Simulation summary

1. a-SiO₂ with a surface OH coverage of 4.1 per nm², reaction [C2H3O2]* + Ru(dmpd)2 → dmpd* + [C2H3O2]Ru(dmpd) (Ru(dmpd)2 = bis(2,4-dimethylpentadienyl)ruthenium) at a full inhibitor layer of acetic acid (bound by AcOH + OH* → C2H3O2* + H2O; 3.4 per nm²), 1.45 nm² cell: HSE06-D3(BJ)//r2SCAN+rVV10 (remark: not checked against measurements; a higher saddle may lie on the way; from a constrained structure, not a true saddle; one patch of a glass that a learned potential made; the slab has a lower form) transition-state energy referenced to the reactants at infinite separation 3.05 eV, ΔE‡ (from the adsorbed state) 3.86 eV
2. bare W(110), reaction MoCl5 → MoCl5* (between the inhibitors) at a full inhibitor layer of hexanethiol (bound by HexSH → C6H13S* + ½ H2; 6.1 per nm²), less one molecule per cell,, 1.48 nm² cell: rev-vdW-DF2//r2SCAN+rVV10 (remark: not checked against measurements; the inhibitors move aside, over an unknown barrier; the reference layer relaxed to a lower form; the top may be a constrained point on the way into the layer) transition-state energy referenced to the reactants at infinite separation -0.04 eV
3. a-HfO₂ with a surface OH coverage of 6.7 per nm², reaction O-H* + MoO2Cl2 → O-MoO2Cl* + HCl at a full inhibitor layer of acetylacetone (enol) (bound by Hacac + OH* → C5H7O2* + H2O; 3.3 per nm²), less one molecule per cell,, 1.19 nm² cell: ωB97M-V//r2SCAN+rVV10 (remark: not checked against measurements; from a constrained structure, not a true saddle; one patch of a glass that a learned potential made; the products lie above the transition state) transition-state energy referenced to the reactants at infinite separation -0.77 eV, ΔE_TS, inhibited minus uninhibited surface, each at its best site 0.32 eV
4. amorphous SiBCN with 8% H (modelled as Si28B24N54C8H10), reaction B-N + HF → B-F + H-N of one molecule with one B-N bond, mean over 3 typical bonds: r2SCAN+rVV10 (remark: barely checked against measurements; the glass is a bond-switching model; this glass's gap and easiest reactions may be those of defects; probably about 0.2 eV too low, to judge by coupled cluster on molecules; many such bonds gave no path; at some sites the attacked bond doesn't fully break; at some sites a higher saddle may lie on the way) energy of the activated complex relative to the free gas and the bare glass 0.69 eV, activation barrier ΔE‡ referenced to the molecule's most stable precursor state at the bond 0.66 eV